Within transition-state theory on HSE06-D3(BJ)//r²SCAN+rVV10 with a ωB97M-V cluster correction, the reaction SiH3CH3(g) → SiH2CH3* + H* (dissociative adsorption) at two bonded surface atoms (bare Si and bare Si) on otherwise H-terminated Si(110) (surface supercell of 1.25 nm²) (remark: r2SCAN+rVV10 missed its lab check on barriers) is found to have a log10 of the rate constant of crossing the barrier in s⁻¹ (from the adsorbed state, 800 °C) of 10.0 and a log10 of the rate constant of crossing the barrier in s⁻¹ (from the adsorbed state, 1000 °C) of 10.3.
Within transition-state theory on r²SCAN+rVV10, the reaction O-SiMe3* + InMe3 → O-InMe2* + SiMe4 (inhibitor's displacement; following O-H* + SiMe3(NMe2) → O-SiMe3* + HNMe2; the grafted Si is bonded to one O of the surface) on α-cristobalite SiO2(101) with 4.9 single silanols per nm² (1.63 nm² cell) (remark: not checked against measurements) is found to have a log10 of the rate constant of crossing the barrier in s⁻¹ (from the adsorbed state, 100 °C) of -16.5, a log10 of the rate constant of crossing the barrier in s⁻¹ (from the adsorbed state, 200 °C) of -10.3, a log10 of the rate constant of crossing the barrier in s⁻¹ (from the adsorbed state, 300 °C) of -6.3 and a log10 of the rate constant of crossing the barrier in s⁻¹ (from the adsorbed state, 400 °C) of -3.5.
Within transition-state theory on RPBE//r²SCAN+rVV10, the reaction H* + H* → H2(g) (recombinative desorption) at the two atoms of one dimer (Ge-H and Ge-H) on otherwise clean Si(001)-2×1, with its top three layers of Ge (surface supercell of 2.36 nm²) (remark: r2SCAN+rVV10 missed its lab check on barriers; a higher saddle may lie on the way; other bonds change too; the surface rearranged as it relaxed) is found to have a log10 of the rate constant of crossing the barrier in s⁻¹ (400 °C) of 1.2, a log10 of the rate constant of crossing the barrier in s⁻¹ (600 °C) of 4.1, a log10 of the rate constant of crossing the barrier in s⁻¹ (800 °C) of 5.9 and a log10 of the rate constant of crossing the barrier in s⁻¹ (1000 °C) of 7.1.